{"formula": "(101) surface of α-cristobalite SiO2 with a single-silanol density of 4.9 nm⁻²", "case": "Cl atom (bonded to Al; one of 5 alike) of intact adsorbed Al2Cl6, coverage = 0.61/nm2", "xc": "PBEsol ΔSCF on r2SCAN+rVV10 geometries", "remark": "not checked against measurements; partly dissociated, with a bond stretched by over 18%; at best metastable, as a reacted form is lower", "core-level Cl 2p3/2 binding-energy shift (relative to Cl bonded to Al in gaseous Al2Cl6) [eV]": -0.95}
{"formula": "O(2×2)/Ru(0001) surface with hcp-site O at 1/4 ML coverage", "case": "Cl atom (bonded to Hf, and to Ru of the surface; one of 2 alike) of intact adsorbed HfCl4, coverage = 0.99/nm2", "xc": "RPBE ΔSCF on r2SCAN+rVV10 geometries", "remark": "not checked against measurements", "core-level Cl 2p3/2 binding-energy shift (relative to Cl bonded to Hf in gaseous HfCl4, after adding the adsorbate-free surface's work function) [eV]": -2.38}
{"formula": "pristine (0001) facet of α-phase Al2O3", "case": "Cl atom (bonded to Al of the surface) of the adsorbed product of the step HfCl4 → HfCl3* + Cl*, coverage = 0.73/nm2", "xc": "PBEsol ΔSCF on r2SCAN+rVV10 geometries", "remark": "not checked against measurements; the product may have lower forms", "core-level Cl 2p3/2 binding-energy shift (relative to Cl bonded to Hf in gaseous HfCl4) [eV]": -3.39}